Simulation summary

Compound, Symmetry, System, Functional, Remark, Result
Sr3YPd8, Cm, "neutral Pd vacancy (site 3 of 4), 36-atom cell", r²SCAN, -, mean radial displacement of the defect's first coordination shell (positive outward) -0.023 angstrom; largest displacement magnitude among host-lattice atoms 0.136 angstrom
Mg2V2O7, P-1, "As substituting for O (site 2 of 7), 3.57% As", PBEsol+U, doubtful, computed largest spacing between adjacent energy levels near the Fermi level 0.941 eV
BaNiSi, "P4/nmm, No. 129", -, PBEsol, -, average DOS within approximately ±0.2 eV of the Fermi level 0.737 states/eV per atom
LaIrH6, "R-3m, No. 166", "Sc dopant on a La site (Sc(La)), substitution level 1/4", DSH, -, computed largest spacing between adjacent energy levels near the Fermi level 3.388 eV; computed ε(lowest unoccupied) − ε(highest occupied) 3.388 eV
Y4N3, R-3m, "(11-20) surface, 5.2 Å film", PBEsol, -, average DOS within approximately ±0.2 eV of the Fermi level 0.732 states/eV per atom
RuCo2Al3, P4/mmm, "(110) surface, 4.1 Å film", HSE12, doubtful: it includes the strain energy of another functional's geometry, E_surf 1.71 J/m^2
Nb4Se3S5, Cm, -, r2SCAN+D3(BJ), -, V/N 20.4 Å3/atom
Ba3Sc2WO9, "P-3m1, No. 164", "neutral H interstitial (H(i)), 30-atom supercell, referenced to the pure elements", WC, doubtful: it includes the strain energy of another functional's geometry, defect formation enthalpy ΔH_f 0.99 eV
Cu4SnSiS6, Cm, -, HSE06, -, V/N 19.1 Å3/atom
V4Rh4Co(001) surface, "I4/mmm, No. 139", 5.5 Å thick, r²SCAN, doubtful, vacuum work function 4.23 eV
CsH4AlO2F4, "C2/c, No. 15", "neutral H self-interstitial (H(i)), 24-site supercell", HSE06, -, computed largest spacing between adjacent energy levels near the Fermi level 5.610 eV; computed ε(lowest unoccupied) − ε(highest occupied) 5.610 eV; total magnetic moment per cell 1 μB
V3AlN, "Cmcm, No. 63", -, PBEsol, -, ΔE_f -0.73 eV per atom
AgInSn, "F-43m, No. 216", -, WC, -, V/N 24.6 Å3/atom
A15 V3Ge, -, "Cr dopant on a Ge site (Cr(Ge)), 25% Cr-doped", LDA, -, average DOS within approximately ±0.4 eV of the Fermi level 1.096 states/eV per atom
Ti2AgAl3(11-20) surface, "P3m1, No. 156", 4.4 Å thick, r²SCAN, -, vacuum work function 3.96 eV
Ag6InAl, "R-3, No. 148", -, r²SCAN, -, ΔE_f 0.01 eV per atom